{"compound": "rock-salt BaTe", "space_group": "Fm-3m", "system": "neutral Ba vacancy, 32-atom cell, Te-rich", "method": "PBE", "remark": "doubtful: it includes the strain energy of another functional's geometry", "formation enthalpy [eV]": 2.2}
{"compound": "K2TiF6", "space_group": "No. 147", "system": "neutral fluorine self-interstitial (F_i), 27-atom cell, from the pure elements", "method": "SevenNet-l3i5 (machine-learned potential)", "formation enthalpy [eV]": 0.4}
{"compound": "InAl2P2As", "space_group": "P3m1", "system": "neutral As vacancy, 24-atom cell, from the pure elements", "method": "PET-OMat-S (machine-learned potential)", "formation enthalpy [eV]": 1.6}
{"compound": "CdHgSSe", "space_group": "No. 156", "system": "neutral vacancy on the cadmium sublattice (VCd), 36-atom cell, from the pure elements", "method": "SevenNet-0 (machine-learned potential)", "formation enthalpy [eV]": 2.4}
{"compound": "NiO", "space_group": "R-3m", "system": "neutral O interstitial, 28-atom cell, O-rich", "method": "PBE", "formation enthalpy [eV]": 1.7}
{"compound": "Li2TaNbO6", "space_group": "No. 146", "system": "neutral vacancy on the lithium sublattice (VLi) (site 2 of 2), 40-atom cell, from the pure elements", "method": "PBE", "formation enthalpy [eV]": 5.0}
{"compound": "TaNbC2", "space_group": "No. 51", "system": "neutral vacancy on the niobium sublattice (VNb), 32-atom cell, from the pure elements", "method": "PET-OMAD-S (machine-learned potential)", "formation enthalpy [eV]": 5.9}
{"compound": "Sr2MgH6", "space_group": "No. 164", "system": "neutral lithium interstitial defect (Li_i), 27-atom cell, from the pure elements", "method": "SevenNet-0 (machine-learned potential)", "formation enthalpy [eV]": -0.6}
{"compound": "L12 Ni3Pt", "space_group": "No. 221", "system": "neutral vacancy on the nickel sublattice (VNi), 32-atom cell, Pt-rich", "method": "PBE", "formation enthalpy [eV]": 1.2}
{"compound": "Si8C7Ge", "space_group": "Pm", "system": "neutral C vacancy (site 1 of 7), 32-atom cell, from the pure elements", "method": "PET-OMAD-S (machine-learned potential)", "formation enthalpy [eV]": 2.9}
{"compound": "MgCd3Se2Te2", "space_group": "No. 6", "system": "neutral tellurium self-interstitial (Te_i), 32-atom cell, from the pure elements", "method": "r²SCAN", "remark": "doubtful: it includes the strain energy of another functional's geometry", "formation enthalpy [eV]": 1.9}
{"compound": "Ta2NbN3", "space_group": "No. 190", "system": "neutral antisite tantalum on the niobium sublattice (TaNb), 36-atom cell, from the pure elements", "method": "r²SCAN", "remark": "doubtful: it includes the strain energy of another functional's geometry", "formation enthalpy [eV]": 0.0}
{"compound": "CsCu2I3", "space_group": "No. 63", "system": "neutral vacancy on the iodine sublattice (VI) (4-fold site), 24-atom cell, from the pure elements", "method": "PBE", "formation enthalpy [eV]": 2.2}
{"compound": "SiGe", "space_group": "No. 164", "system": "neutral antisite germanium on the silicon sublattice (GeSi) (next to 4 Si), under -1.2% of biaxial strain in the (0001) plane, 32-atom cell, Si-rich", "method": "SevenNet-l3i5 (machine-learned potential)", "formation enthalpy [eV]": -0.1}
{"compound": "CsLiH4SO5", "space_group": "No. 8", "system": "neutral vacancy on the oxygen sublattice (VO) (site 3 of 4), 24-atom cell, from the pure elements", "method": "SevenNet-l3i5 (machine-learned potential)", "formation enthalpy [eV]": 3.7}
{"compound": "WMo3N4", "space_group": "No. 164", "system": "neutral oxygen interstitial defect (O_i), 32-atom cell, from the pure elements", "method": "LDA", "remark": "doubtful", "formation enthalpy [eV]": 2.9}
{"compound": "In3GaO6", "space_group": "No. 146", "system": "neutral vacancy on the indium sublattice (VIn) (site 1 of 3), 40-atom cell, from the pure elements", "method": "PBE", "formation enthalpy [eV]": 8.2}
{"compound": "Sn3ZnO4", "space_group": "P-1", "system": "neutral Sn vacancy (site 3 of 3), 32-atom cell, from the pure elements", "method": "PBE+D3(BJ)", "formation enthalpy [eV]": 2.4}
{"compound": "LaYCu2Sb4", "space_group": "P4mm", "system": "neutral La vacancy, 32-atom cell, from the pure elements", "method": "PBE", "remark": "doubtful: it includes the strain energy of another functional's geometry", "formation enthalpy [eV]": 3.6}
{"compound": "Sc2InAlN4", "space_group": "No. 8", "system": "neutral vacancy on the scandium sublattice (VSc) (site 2 of 2), 32-atom cell, from the pure elements", "method": "SevenNet-l3i5 (machine-learned potential)", "formation enthalpy [eV]": 7.1}
{"compound": "MgZnO2", "space_group": "Cmmm", "system": "neutral Mg interstitial, 32-atom cell, from the pure elements", "method": "PBEsol", "formation enthalpy [eV]": 0.7}
{"compound": "SnSiO4", "space_group": "Pc", "system": "neutral O vacancy (site 3 of 4), 24-atom cell, from the pure elements", "method": "PBE+D3", "formation enthalpy [eV]": 3.2}
{"compound": "Ge4Si", "space_group": "No. 12", "system": "neutral antisite silicon on the germanium sublattice (SiGe) (site 4 of 4), 30-atom cell, Si-rich", "method": "r²SCAN", "remark": "doubtful: it includes the strain energy of another functional's geometry", "formation enthalpy [eV]": 0.1}
{"compound": "WSeTe", "space_group": "No. 8", "system": "neutral copper interstitial defect (Cu_i), 24-atom cell, from the pure elements", "method": "LDA", "remark": "doubtful: it includes the strain energy of another functional's geometry", "formation enthalpy [eV]": 1.3}